crystal, symmetry, system, method, remark, result
cubic AgWK2Br6, "Fm-3m, No. 225", -, revPBE, -, average DOS within approximately ±0.2 eV of the Fermi level 1.207 states/eV per atom
hexagonal niobium disulfide, "P6_3/mmc, No. 194", cell parameters taken from NbSe2, rVV10, -, average DOS within approximately ±0.2 eV of the Fermi level 1.097 states/eV per atom; Hill shear modulus 15.35 GPa; Hill-averaged Young's modulus 37.16 GPa; elastic tensor component C11 119.1 GPa; elastic tensor component C12 40.75 GPa; elastic tensor component C13 -2.27 GPa
rhombohedral Ag2AuIrLu4, "R-3m, No. 166", "ε = -3.6% along [0001], all other strain components zero", r²SCAN+rVV10, -, average DOS within approximately ±0.2 eV of the Fermi level 0.506 states/eV per atom
rhombohedral Cd2AsI, "R-3m, No. 166", -, BLYP, -, average DOS within approximately ±0.2 eV of the Fermi level 0.254 states/eV per atom; Fermi-surface average of vF 5.659 10⁵ m/s
hexagonal MoNbS2Se2, "P-6m2, No. 187", +1.5% (0001) biaxial strain, rev-vdW-DF2, -, average DOS within approximately ±0.2 eV of the Fermi level 0.522 states/eV per atom; E_strain 5.712 meV per atom; mean biaxial stress (tension positive) 3.134 GPa
hexagonal titanium monosulfide, "P6_3/mmc, No. 194", -, PW91, -, average DOS within approximately ±0.2 eV of the Fermi level 0.616 states/eV per atom; Fermi-surface average of vF 2.671 10⁵ m/s
orthorhombic Cu5Pt, "Cmmm, No. 65", uniaxial strain ε = -1% along [001], DFT-LDA, -, average DOS within approximately ±0.2 eV of the Fermi level 0.310 states/eV per atom
tetragonal PbRuBa2O6, "P4/mmm, No. 123", -, DFT (PBEsol), doubtful, average DOS within approximately ±0.2 eV of the Fermi level 0.236 states/eV per atom; spin polarization around the Fermi energy -46.62 %; largest atomic spin magnetic moment 1.346 Bohr magnetons
L10 GaTi, -, "ε = +2.4% along [001], all other strain components zero", DFT (PBEsol), -, "average DOS within approximately ±0.2 eV of the Fermi level 0.723 states/eV per atom; Fermi-surface average of vF 4.137 10⁵ m/s; E_strain 4.972 meV per atom; σ (uniaxial, tension positive) 4.569 GPa"
tetragonal InAgLa2Sb4, "P-4m2, No. 115", at 1.5 GPa, TPSS, -, average DOS within approximately ±0.2 eV of the Fermi level 0.435 states/eV per atom
Ga2NP, P3m1, "-1.5% biaxial strain in the (0001) plane, other dimensions held", DFT (PBEsol), -, average DOS within approximately ±0.2 eV of the Fermi level 0.084 states/eV per atom; E_strain 5.970 meV per atom; mean biaxial stress (tension positive) -4.166 GPa
In4PBi3, Amm2, +0.5% uniaxial strain along [010], DFT-LDA, -, "average DOS within approximately ±0.2 eV of the Fermi level 0.450 states/eV per atom; E_strain 0.021 meV per atom; σ (uniaxial, tension positive) 0.069 GPa"
monoclinic ordered Ga2S1.5Te1.5, "Cm, No. 8", cell parameters taken from In4S3Te3, PBE+D3(BJ), doubtful, average DOS within approximately ±0.2 eV of the Fermi level 0.054 states/eV per atom
cubic VCu3KS4, "P-43m, No. 215", -, revPBE, -, average DOS within approximately ±0.2 eV of the Fermi level 0.468 states/eV per atom; spin polarization around the Fermi energy 100 %; largest atomic spin magnetic moment 0.998 Bohr magnetons
trigonal Ta3Ge2Si, "P-3m1, No. 164", -, DFT-LDA, -, average DOS within approximately ±0.2 eV of the Fermi level 0.668 states/eV per atom
rhombohedral AuSbTe2, "R3m, No. 160", "under biaxial strain of -1.5% in the (0001) plane, other dimensions fixed", DFT-LDA, -, average DOS within approximately ±0.2 eV of the Fermi level 0.537 states/eV per atom; Fermi-surface average of vF 9.147 10⁵ m/s
trigonal RuW2, "P-3m1, No. 164", -, r2SCAN meta-GGA, -, average DOS within approximately ±0.2 eV of the Fermi level 1.152 states/eV per atom; Fermi-surface average of vF 4.308 10⁵ m/s
rhombohedral InHg2AgY4, "R-3m, No. 166", [0001]–[11-20] shear strain: +2.25%, optB88-vdW, -, average DOS within approximately ±0.2 eV of the Fermi level 1.074 states/eV per atom
tetragonal NbSiC2, "P-4m2, No. 115", -, PW91, -, average DOS within approximately ±0.2 eV of the Fermi level 0.660 states/eV per atom; Fermi-surface average of vF 3.423 10⁵ m/s
dhcp aluminum, -, at 3 GPa, r2SCAN meta-GGA, -, average DOS within approximately ±0.2 eV of the Fermi level 0.355 states/eV per atom; Fermi-surface average of vF 13.60 10⁵ m/s
NaCl-type yttrium antimonide, -, -, DFT (PBEsol), -, average DOS within approximately ±0.2 eV of the Fermi level 0.149 states/eV per atom; Hill shear modulus 37.72 GPa; Hill-averaged Young's modulus 94.93 GPa; elastic tensor component C11 162.7 GPa; elastic tensor component C12 16.90 GPa; elastic tensor component C44 23.47 GPa
tetragonal Be2Li2CTe, "P4mm, No. 99", -, PBE+D3, -, average DOS within approximately ±0.2 eV of the Fermi level 0.166 states/eV per atom
tetragonal HfTa2C3, "I4/mmm, No. 139", cell parameters taken from Ta2NbC3, AM05, -, average DOS within approximately ±0.2 eV of the Fermi level 0.273 states/eV per atom
tetragonal Al2CoRu, "P4/mmm, No. 123", [110]–[001] shear strain: +4.5%, DFT (PBEsol), -, average DOS within approximately ±0.2 eV of the Fermi level 0.585 states/eV per atom; Fermi-surface average of vF 3.820 10⁵ m/s; E_strain 10.31 meV per atom; τ 5.997 GPa